compound	space group	method	formation energy referenced to the P-3m1 phases of AsTe and PTe [meV per atom]
As7P5Te12	Cm	r2SCAN+D3(BJ)	2.719